* Al at a Ni site of the [001] Σ5 (210) symmetric tilt grain boundary in C1 (CaF2-type) NiSi2, Ni substitutional site, 1.9 Å off the boundary plane, 1 solute/1.30 nm²: r²SCAN (remark: not checked against measurements) segregation energy from a substitutional site in bulk NiSi2 (negative if bound) -0.08 eV
* Cl substituting for Ni at the metastable form of the coincidence interface of Si-terminated NiSi2(111) with O-terminated α-quartz SiO2(0001), solute occupying an Ni site 0.5 Å from the interface plane, one per 0.88 nm², surface cells matched 7:4, rotated by 19.1°, SiO2 strained 2.4% and 2.4%: r²SCAN (remark: not checked against measurements; an idealized interface, with no sites tried inside the SiO2; the partner has distorted; the clean interface may be only metastable; a lower, rearranged form isn't counted; the solute relaxes over 1 Å off that site) segregation energy from a substitutional site in bulk NiSi2 (negative if bound) -5.10 eV
* S substituting for Ni at the metastable form of the coincidence interface of Si-terminated NiSi2(111) with N-terminated TiN(111), 0.88 nm² of interface per solute atom, surface cell ratio 7:12, relative rotation 10.9°, residual TiN strain -2.8% / -2.8%: r²SCAN (remark: not checked against measurements; an idealized interface, with no sites tried inside the TiN; the clean interface may be only metastable) segregation energy from a substitutional site in bulk NiSi2 (negative if bound) (most stable site) -3.40 eV
* Ni on the Si site at the Si-terminated NiSi2(111)/Si-terminated 3C-SiC(111) coincidence interface, Γ = 1/1.13 nm⁻² (antisite atoms), 9:13 surface-cell registry, azimuthal rotation 13.9°, SiC strained 2.9% and 2.9%: PBEsol (remark: not checked against measurements; an idealized interface, with no sites tried inside the SiC) segregation energy from a substitutional site in bulk NiSi2 (negative if bound) (most stable site) 0.30 eV
* Si substituting for Ni at the coincidence interface of Si-terminated NiSi2(111) with Ta-terminated WC-type TaN(0001), one antisite atom per 0.88 nm², matched at 7:12 surface cells, rotated by 10.9°, TaN strained by -1% and -1%: r²SCAN (remark: not checked against measurements; an idealized interface, with no sites tried inside the TaN) segregation energy from a substitutional site in bulk NiSi2 (negative if bound) (most stable site) -1.01 eV